* isolated graphene monolayer, one impact of a neutral 25 eV F atom, incident along the normal, aimed at a point 0.1 Å from the highest C atom, on a line that passes 0.10 Å from C at the top and 1.36 Å from C at the top, slab at 0 K: r2SCAN molecular dynamics (remark: one trajectory, not a mean) largest depth attained by F along the inward normal from the uppermost host atom (negative above it) -0.82 Å, shortest distance reached between the projectile and any carbon atom 0.94 Å, largest kinetic energy acquired by a recoiling C atom of the target 16.13 eV
* Si(100)-2×1 fully covered by Br-Si-Si-Br dimers, one impact of a neutral 25 eV F atom, normal-incidence trajectory, lateral offset 0.93 Å from Br (2.1 Å above top) and 0.70 Å from Si (at top), T = 0 K: r2SCAN molecular dynamics (remark: one trajectory, not a mean) largest depth attained by F along the inward normal from the uppermost host atom (negative above it) 0.15 Å, shortest distance reached between the projectile and any bromine atom 1.27 Å, shortest distance reached between the projectile and any silicon atom 1.12 Å, largest kinetic energy acquired by a recoiling Si atom of the target 14.52 eV, largest kinetic energy acquired by a recoiling Br atom of the target 5.00 eV